At the GGA-PBEsol level, monoclinic ordered NbAs0.25P0.75 (space group Cc) (Cc chemical order, 50% hetero-pairs) shows an E_f of -1.01 eV/atom. At the GGA-PBEsol level, half-Heusler TaFeSb (+1% equibiaxial strain in (001)) shows a hole effective mass mh* harmonically averaged over directions of 0.979 m₀, an E_strain of 4.041 meV/atom and an average of the two in-plane principal stresses (tension taken as positive) of 3.830 GPa. According to GFN1-xTB (tight binding), monoclinic In5ScN6 (space group Cm) has a modulus of rigidity (Hill average) of 30.41 GPa and a polycrystalline Young's modulus (Hill) of 80.44 GPa. According to GGA-PBEsol, CaCu5-type LaCo5 (space group P6/mmm) has an E_f of 0.01 eV/atom. At the GGA-PBE level, K2TaNbO6 (space group R3m) (+0.75% biaxial strain in the (0001) plane) shows a lattice strain Δd/d0 of the (0001) planes of -0.359 %. According to revPBE, orthorhombic ordered Ba0.5Ca0.5HfO3 (space group Amm2) has an E_f of -3.27 eV/atom. At the PBE+D3(BJ) level, tetragonal ordered Cd0.5Hg0.5Br2 (space group P-4m2) (+1.5% equibiaxial strain in (001)) shows a ⟨ε∞⟩ of 4.353. According to HSE, cubic ordered MgS0.5Se0.5 (space group F-43m) has a calculated bandgap energy of 3.70 eV. According to GGA-PBE, cubic CsO4Cl (+1% [110] uniaxial strain) has a calculated minimum direct energy gap of 5.322 eV. According to r²SCAN, a 2D form of BiSbS3 (uniaxial strain of +1.5% in the sheet plane, transverse to the shortest primitive vector) (remark: doubtful) has an electron affinity (EA) of 5.24 eV. According to DFT-LDA, Cs2CoAsI (space group Ima2) has an E_f of -0.54 eV/atom. According to GW (G0W0@PBE), wurtzite aluminum phosphide (space group P63mc) has a calculated minimum direct energy gap of 3.376 eV. Measurements on AlP (cubic, F-43m) find a smallest direct gap of 3.6 eV (4.2 K, at Γ point). At the GGA-PBE level, InB5P6 (space group Amm2) shows an electronic DOS in a window of about ±0.4 eV centered on the Fermi energy of 0.086 states/eV per atom. According to r2SCAN+D3(BJ), demicheleite-(Br) (bismuth sulfobromide) (space group Pnma) (+2.4% [010] uniaxial strain) has an electron effective mass m* of 0.44 m₀. According to PET-OMAD-S (machine-learned potential), monoclinic ordered In0.25Ga0.25Al0.5Sb0.25As0.75 (space group Pm) has a volume of 25.6 Å^3/atom. According to GGA-PBEsol, tetragonal Fe3CoPd3 (space group I4mm) has an electronic DOS in a window of about ±0.2 eV centered on the Fermi energy of 0.789 states/eV per atom, a degree of spin polarisation around EF of -57.53 % and a largest local magnetic moment (spin contribution) of 2.798 Bohr magnetons. At the GGA-PBE level, a 2D form of MoReS4 (strained -0.8% along both in-plane axes) shows a work function of 4.51 eV. At the HSE level, Cr2Se3 (space group R-3) (+2.25% uniaxial strain along [0001], other dimensions held) shows a net magnetization of 0.00 μB per atom. According to rev-vdW-DF2, hexagonal In2PBr (space group P-6m2) has a D_calc of 3.990 g/cc, an average nearest-neighbor distance of 2.730 angstrom, a unit-cell edge length a of 4.185 angstrom, a length of lattice vector c of 18.69 angstrom and an average P-site bond length (3 nearest neighbors) of 2.490 angstrom. At the GGA-PBEsol level, monoclinic Y2GeSiO7 (space group C2/m) (-2% [100] uniaxial strain) shows an electron effective mass m* of 0.48 m₀. According to Stillinger-Weber (force field), a 2D form of ordered WS1.5Se0.5 has an in-plane ⟨Y2D⟩ of 122.3 N/m. According to GGA-PBEsol, Ba2ZrSnO6 (space group P4/mmm) (-0.5% uniaxial strain along [100]) has a volume of 14.3 Å^3/atom. According to GGA-PBEsol, rhombohedral ordered InTe0.5S0.5 (space group R-3m) has a volume of 25.1 Å^3/atom. According to GFN1-xTB (tight binding), monoclinic NbWS4 (space group Cm) (+1.8% shear deformation between [001] and [010]) has an electronic DOS in a window of about ±0.2 eV centered on the Fermi energy of 0.720 states/eV per atom, an E_strain of 0.866 meV/atom and a shearing stress (τ) of 0.957 GPa.